1. CdZn3Te4 (Cm), at 12 GPa: HSE06@PBE calculated smallest valence-to-conduction band gap at the same k-point 1.694 eV
2. monoclinic Si₂GeO₆ (#5), biaxially strained by -1% in the (001) plane: rigid-ion Morse (force field) energy relative to the unstrained structure 0.656 meV atom⁻¹, mean biaxial stress (tension positive) -0.768 GPa
3. orthorhombic Nb₇WCN₅ (#38): BLYP DOS near E_F (about ±0.4 eV) 0.426 states/eV per atom
4. CeTe (Fm-3m), +1.5% biaxial strain in the (001) plane, other dimensions held: DFT (PBEsol) nearest-neighbor distance averaged over all atoms 3.116 Å, shortest Ce–X distance (X in the first shell) 3.116 Å, longest Ce bond length in the first coordination shell 3.163 Å
5. HfCrN2 (P-6): DFT (PBEsol) (remark: doubtful: it includes the strain energy of another functional's geometry) ΔH_f -1.14 eV/atom
6. Nb₂InC MAX phase: DFT (PBE) (remark: doubtful: it includes the strain energy of another functional's geometry) ΔH_f -0.44 eV/atom
7. monoclinic ordered TiCl₁.₅Br₁.₅ (#6): DFT-LDA average volume per atom 23.6 Å³ per atom
8. monoclinic TiSiO₄ (#5), biaxially strained by -1% in the (010) plane: MACE-MPA-0 (machine-learned potential) energy relative to the unstrained structure 0.849 meV atom⁻¹, mean biaxial stress (tension positive) -0.799 GPa